Calculated properties

Crystal  System  Method  Remark  Result
bare TiN(100)  reaction [CH3S]* + Mo(CO)6 → [CH3S]Mo(CO)5* + CO at a full inhibitor layer of methanethiol (bound by MeSH → CH3S* + ½ H2; 6.2 per nm²), 1.78 nm² cell, gas at 10 Pa  transition-state theory on rev-vdW-DF2//r²SCAN+rVV10  not checked against measurements; from a constrained structure, not a true saddle; with estimated vibrations  log10 of the site-normalized net reaction rate in s⁻¹ at 150 °C, with competing channels neglected -17.9; log10 of the site-normalized net reaction rate in s⁻¹ at 250 °C, with competing channels neglected -14.9; log10 of the site-normalized net reaction rate in s⁻¹ at 350 °C, with competing channels neglected -12.8
amorphous Si3N4 with 4.3×10¹⁴ cm⁻² NH2 and 4.3×10¹⁴ cm⁻² NH  MoCl5 adsorbed on a full inhibitor layer of butyltrihydroxysilane (bound by Si(nBu)(OH)3 + NH2* → SiC4H11O3* + NH3; 3.4 per nm²), 1.16 nm² cell  r²SCAN+rVV10  its electronic state is in doubt; one patch of a glass that a learned potential made; the slab has a lower form  minimum Cl(molecule)–H(inhibitor) distance 2.57 Å; Δz of the precursor's Mo from the undisturbed layer's top heavy atom, positive above it 0.7 Å; Bader charge of the adsorbate -0.09 e
Si0.5Ge0.5(100)-(2×1), with one H on each dimer atom  reaction Si-H* + MoCl5 → Si-Cl* + MoHCl4, 1.22 nm² cell, gas at 10 Pa  transition-state theory on rev-vdW-DF2//r²SCAN+rVV10  this method missed its lab check on sticking probabilities; one random arrangement of the alloy; the saddle may be that of another motion; with estimated vibrations  log10 of the forward rate constant from the adsorbed state (s⁻¹) at 250 °C 6.6
disordered RuO2 layer on Ru(0001), with 3.8 OH per nm² (a model of ruthenium's native oxide)  reaction O-[C4H12NSi]* + Hf(NMe2)4 → O-Hf(NMe2)3* + [C4H12NSi]NMe2 (Hf(NMe2)4 = tetrakis(dimethylamido)hafnium) at a full inhibitor layer of bis(dimethylamino)dimethylsilane (bound by SiMe2(NMe2)2 + H* → SiC4H12N* + C2H7N; 1.9 per nm²), 1.57 nm² cell  rev-vdW-DF2//r²SCAN+rVV10  not checked against measurements; its electronic state is in doubt; one patch of a glass that a learned potential made  ΔE, separated reactants → adsorbed products -0.10 eV; overall energy change of reaction from isolated reactants to isolated products -1.23 eV
amorphous TiO2 with 4.1 OH per nm², carrying the product of O-H* + Mo(NtBu)2(NMe2)2 → O-Mo(NtBu)2(NMe2)* + HNMe2  reaction Mo(NtBu)2(NMe2)* + H2 → MoH(NtBu)(NHtBu)(NMe2)* (with further changes of bonds), 1.46 nm² cell  r²SCAN+rVV10  one patch of a glass that a learned potential made; other bonds change too; the precursor's own reaction is doubtful  dTS(H–N) of the bond formed in the reaction 1.34 Å; dTS(Mo–H) of the bond formed in the reaction 1.80 Å; interatomic H–H distance at the TS for a bond that breaks 1.13 Å; lower limit of the transition-state imaginary frequency 1162 cm⁻¹
bare TaN(100), cubic phase, distorted  HfCl4 adsorbed on a full inhibitor layer of aniline (bound by aniline → C6H6N* + ½ H2; 3.9 per nm²), less one molecule per cell,, 1.54 nm² cell  transition-state theory on optB88-vdW//r²SCAN+rVV10  not checked against measurements; its electronic state is in doubt; the ideal slab's distortion is peculiar to this cell; with estimated vibrations  Arrhenius activation energy Ea,des for desorption of the intact molecule, T = 250 °C 2.55 eV; log10(k_des/s⁻¹) for molecular desorption at 150 °C -12.4; log10(k_des/s⁻¹) for molecular desorption at 250 °C -6.5; log10(k_des/s⁻¹) for molecular desorption at 350 °C -2.6
TiC (100), bare  reaction Hf(NEtMe)4 → Hf(NEtMe)3* + NEtMe* (Hf(NEtMe)4 = tetrakis(ethylmethylamido)hafnium), 1.21 nm² cell, gas at 10 Pa  transition-state theory on rev-vdW-DF2//r²SCAN+rVV10  this method missed its lab check on sticking probabilities; a higher saddle may lie on the way; crowded by its periodic images; the product can fall back, so it assumes a further step that takes 1 s  log10 of the site-normalized net reaction rate in s⁻¹ at 150 °C, with competing channels neglected -0.2; log10 of the site-normalized net reaction rate in s⁻¹ at 250 °C, with competing channels neglected -1.0; log10 of the site-normalized net reaction rate in s⁻¹ at 350 °C, with competing channels neglected -3.7; log10 of the site-normalized net reaction rate in s⁻¹ at 450 °C, with competing channels neglected -5.7
bare Ru(0001)  reaction Hf(NMe2)4 → C8H23HfN4* + H* (by C-H scission; Hf(NMe2)4 = tetrakis(dimethylamido)hafnium) at a full inhibitor layer of 1-hexene (bound by BuCHCH2 → C6H11* + ½ H2; 4.4 per nm²), 1.57 nm² cell  r²SCAN+rVV10  the inhibitors move aside, over an unknown barrier  length of the reacting C–H bond in the transition-state structure 1.58 Å; length of the reacting H–Ru bond in the transition-state structure 2.75 Å; length of the reacting C–Ru bond in the transition-state structure 2.34 Å
a-SiO2 (4.1 OH/nm²)  reaction O-H* + Mo(MeCp)(CO)2(NO) → O-Mo(CO)2(NO)* + MeCpH (Mo(MeCp)(CO)2(NO) = dicarbonyl(methylcyclopentadienyl)(nitrosyl)molybdenum) at a full inhibitor layer of (dimethylamino)trimethylsilane (bound by SiMe3(NMe2) + H* → SiC3H9* + C2H7N; 2.8 per nm²), 1.45 nm² cell, gas at 10 Pa  transition-state theory on HSE06-D3(BJ)//r²SCAN+rVV10  not checked against measurements; a higher saddle may lie on the way; a structure isn't fully relaxed; from a constrained structure, not a true saddle; one patch of a glass that a learned potential made; the slab has a lower form; with estimated vibrations  log10 of the forward rate constant from the adsorbed state (s⁻¹) at 250 °C -23.6
AlN(0001), with NH2 on three in four of the top Al atoms and NH3 on the rest, carrying the product of N-H* + Ru(EtCp)(dmpd) → N-Ru(EtCp)* + Hdmpd  reaction Ru(EtCp)* + H2 → RuH* + EtCpH, 1.00 nm² cell, gas at 10 Pa  transition-state theory on rev-vdW-DF2//r²SCAN+rVV10  not checked against measurements; a lower path may exist; a structure isn't fully relaxed; the polar slab has an unscreened field; the precursor's own reaction is doubtful; the product can fall back, so it assumes a further step that takes 1 s; the saddle covers only part of the step; the saddle may be that of another motion  log10 of the site-normalized net reaction rate in s⁻¹ at 150 °C, with competing channels neglected -23.2; log10 of the site-normalized net reaction rate in s⁻¹ at 250 °C, with competing channels neglected -20.8; log10 of the site-normalized net reaction rate in s⁻¹ at 350 °C, with competing channels neglected -18.0; log10 of the site-normalized net reaction rate in s⁻¹ at 450 °C, with competing channels neglected -14.5
(2×1)-O/Mo(110) with 1/2 ML of O at 3-fold sites  tetrakis(dimethylamido)hafnium adsorbed on a full inhibitor layer of aniline (bound by aniline → C6H6N* + ½ H2; 3.9 per nm²), 1.82 nm² cell  r²SCAN+rVV10  -  minimum Hf(molecule)–H(inhibitor) distance 3.08 Å; Δz of the precursor's Hf from the undisturbed layer's top heavy atom, positive above it 2.6 Å; Bader charge of the adsorbate 0.01 e
clean (111) surface of rhodium  reaction MoCl5 → MoCl4* + Cl* at a full inhibitor layer of (dimethylamino)trimethylsilane (bound by SiMe3(NMe2) → SiC5H14N* + ½ H2; 2.0 per nm²), 0.99 nm² cell, gas at 10 Pa  transition-state theory on r²SCAN+rVV10  not checked against measurements; an unconfirmed saddle; r2SCAN+rVV10's magnetism here may be an artefact; the inhibitors move aside, over an unknown barrier; the product can fall back, so it assumes a further step that takes 1 s; with estimated vibrations  log10 of the site-normalized net reaction rate in s⁻¹ at 250 °C, with competing channels neglected -2.9; log10 of the site-normalized net reaction rate in s⁻¹ at 400 °C, with competing channels neglected -2.2; log10 of the site-normalized net reaction rate in s⁻¹ at 550 °C, with competing channels neglected -1.7